{"compound": "Sc2MnAlC", "space_group": "C2/m", "method": "PBEsol+DMFT", "largest lasting moment of a d shell in the paramagnet [μB]": 0.466, "largest instantaneous moment of a d shell [μB]": 2.037, "mass enhancement of the quasiparticles": 1.353}
{"compound": "Ti3Sn", "space_group": "Pm-3m", "system": "Gd substituting for Ti, 1 in 24", "method": "PBEsol", "density of states within about 0.4 eV of the Fermi level [states/eV per atom]": 1.421, "spin polarisation near the Fermi level [%]": 0.26, "net spin moment of the cell [μB]": 6.687, "largest spin moment on one atom [μB]": 7.032}
{"compound": "Al1 Co4 Y1", "space_group": "P6̄m2", "system": "Rh-on-Co substitution (Rh_Co) (6-fold site), 1 in 24", "method": "MACE-MPA-0 (machine-learned potential)", "substitution energy [eV]": -0.35}
{"compound": "Hf2 S1 Se5 Ti1", "space_group": "P1", "method": "HSE06+D3", "calculated band gap [eV]": 0.75}
{"compound": "RuNiAl12", "space_group": "Amm2", "system": "neutral Al vacancy (next to 10 Al and 1 Ru), 42-atom cell", "method": "LDA", "density of states within about 0.4 eV of the Fermi level [states/eV per atom]": 0.384}
{"compound": "Mg6IrPd2", "space_group": "P-3m1", "system": "(10-10) surface, 7.9 Å film", "method": "HSE06", "work function [eV]": 3.75}
{"compound": "In1 Se3 Y1", "space_group": "R3c", "method": "HSE06", "calculated band gap [eV]": 1.94}
{"compound": "Ca1 Cu2 Ga1 Ge1", "space_group": "Imm2", "method": "r²SCAN", "density of states within about 0.4 eV of the Fermi level [states/eV per atom]": 0.353}